hybrid DFT (HSE06) gives Ti$_2$CaO$_5$ (P-1) a theoretical minimum vertical gap between the valence and conduction bands of 4.84 eV.
HSE06+D3 predicts that CrSc$_2$FeN$_4$ (C2) has a theoretical minimum vertical gap between the valence and conduction bands of 1.67 eV and a ρ$_{calc}$ of 5.30 g/cc.
DFT (PBE) gives BeH$_2$F$_4$ (I-42d) a theoretical minimum vertical gap between the valence and conduction bands of 7.91 eV.
DFT (r2SCAN) predicts that Cm$_2$SeF$_4$ (R-3m) has a theoretical minimum vertical gap between the valence and conduction bands of 3.14 eV.